Calculated properties

With the Boltzmann equation for a metal (on r2SCAN's electron-phonon coupling, with PBEsol's spin-orbit correction), we obtain for tetragonal Zr2SiAsPo2 (P-4m2, No. 115) a conduction-electron mean free path at 300 K calculated with r2SCAN plus any correction for spin-orbit interaction of 12.3 nm, a resistivity due to phonon scattering at 300 K, calculated with the r2SCAN functional and any correction for spin-orbit interaction of 23.40 μΩ-cm, a 300 K resistivity of 8-nm-wide square nanowires from r2SCAN, corrected for spin-orbit interaction where applicable of 30.0 μΩ-cm, a r2SCAN Drude scattering time τ of electrons at 300 K, including any SOC correction of 17.2 fs, a ratio of the largest to the smallest principal resistivity of 40.15 and a phonon-limited resistivity along the most conductive direction at 300 K of 15.79 μΩ-cm.
Calculations on orthorhombic ScZrGe4 (Amm2, No. 38) with DFT (r2SCAN) yield a bulk modulus B of 99 GPa.